Computed values

formula; symmetry; case; functional; remark; quadrupole coupling eQVzz/h of ⁹¹Zr [MHz]; net spin on the atom (in its Voronoi cell) [electrons]
monoclinic ZrO2; P21/c; interstitial C, charge -1, spin 1/2, about C1 symmetry, nucleus: Zr with 7 O at 2.13 to 2.33 Å and 1 C at 2.19 Å, 2.19 Å from the atom with the most spin; r2SCAN on HSE06 geometries; this charge is never the stable one; -21.2; 0.026